r2SCAN+rVV10 run on phosphorus-doped oxide (PSG) with 1 P per 8 Si (Si32P4O74 cell), reaction P=O + HCl → P(Cl)-OH of one molecule with one P=O bond, at one 1.45 Å bond picked as typical, with the attacked P bonded to O at 1.45, O at 1.55, O at 1.55 and O at 1.59 Å, and the double bond's O to 1 P, with the molecule beside it, before it reacts (remark: the glass is a bond-switching model) finished: r(P···O), attacked P to double-bond O = 1.45 Å, r(P_attacked–Cl_molecule) = 3.72 Å, separation between the incoming molecule's Cl and the transferred H = 1.35 Å, distance from the double bond's O to the transferred H = 4.65 Å